Computed values

Within PET-MAD-S 1.6 (machine-learned potential), Ba4SSe3 [Pmmm] is found to have a formation energy per atom of -2.43 eV/atom.

Na₂CaGeCl₆ [R3, rhombohedral] (biaxially strained by -1.5% in the (0001) plane) was studied in r²SCAN, where its unit cell dimension a equals 6.823 Å, its lattice constant c equals 18.87 Å, its ρ equals 2.432 g/cm³, its average nearest-neighbor distance equals 2.691 Å, its shortest Cl nearest-neighbour distance equals 2.659 Å and its largest Cl–ligand distance in the first coordination shell equals 2.847 Å.

Within GGA-PBEsol, CaHfPt2Sn [I-4m2] is found to have a bulk modulus of 118 GPa.

KSrIrH₆ [F4̄3m, cubic] was studied in r²SCAN, where its formation energy per atom equals -0.64 eV/atom.